Calculations on the reaction As-Se + HF → As-F + H-Se of one molecule with one As-Se bond in glassy As2Se3 (at one 2.49 Å bond picked for a low transition state, with the attacked As bonded to 3 Se, and the leaving Se to 2 As at an angle of 90° to the bond, in the product) with r2SCAN+rVV10 (remark: a learned potential made the glass) yield a r(As_attacked–Se_leaving) of 4.08 Å, an As···F separation of the attacked centre and the guest molecule's F of 1.81 Å, a separation between the incoming molecule's F and the transferred H of 2.75 Å and a Se(leaving)–H(transferred) distance of 1.48 Å.